First-principles data

When WCaF₆ [R3̄] is calculated with r2SCAN+U and HSE06, the static dielectric constant is 5.1.

When Ba₅P₂O₂ [Ima2] is calculated with r2SCAN+rVV10 and r2SCAN (remark: signs depend on the cell's orientation), the piezoelectric stress coefficient (e15) is -0.07 C/m², the piezoelectric stress coefficient (e24) is -0.12 C/m², the piezoelectric stress coefficient (e31) is -0.53 C/m², the piezoelectric stress coefficient (e32) is -0.20 C/m² and the piezoelectric stress coefficient (e33) is 0.87 C/m².

When holes in ScNbO4 [C2/m] is calculated with HSE06 + SOC (remark: The holes are so heavy that they may hop rather than move in bands, which the calculation assumes), the Seebeck coefficient at 600 K (doping 1e+18 per cm³) is 861 μV/K, the Seebeck coefficient at 600 K (doping 1e+19 per cm³) is 662 μV/K, the Seebeck coefficient at 600 K (doping 1e+20 per cm³) is 464 μV/K and the Seebeck coefficient at 600 K (doping 1e+21 per cm³) is 263 μV/K.

When InZnAsSe [R3m] is calculated with r2SCAN + SOC (remark: The undoped crystal's own electrons and holes change the coefficient by 10 μV/K or more up to 10¹⁹ per cm³ at 900 K, and the second set's often at heavier doping and lower temperature too. Those values hang on the gap, and on giving electrons and holes the same relaxation time. r2SCAN usually makes a gap too narrow. HSE06 gives these bands a gap of 0.90 eV), the undoped Seebeck coefficient with scattering by density of states (300 K) is -894 μV/K, the undoped Seebeck coefficient with scattering by density of states (600 K) is -461 μV/K and the undoped Seebeck coefficient with scattering by density of states (900 K) is -306 μV/K.